Computed values

LDA run on LaGa2Ge2 (space group P-3m1, #164), neutral interstitial Ge, pure-element reservoirs, 30-atom supercell (remark: doubtful: it includes the strain energy of another functional's geometry) finished: defect formation energy = 0.7 eV